DFT results

formula; case; functional; remark; excess s-electron population in the atomic sphere over that of the same atom in the absence of the defect
amorphous-phase InGaZnO4; "Ga atom (with a share of the trapped electrons; neighbours O at 1.86, 1.89 and 1.91 Å; nearest metal Ga at 2.53 Å; 1.38 Å from the defect) at an O vacancy (charge 0; the missing O was bonded to 2 Ga and 1 Zn; nearest metals Ga at 1.4 Å, Ga at 1.5 Å, Zn at 2.8 Å, In at 2.9 Å and In at 3.4 Å)"; r²SCAN; "a learned potential made the glass; includes a lasting rearrangement of the glass"; 0.09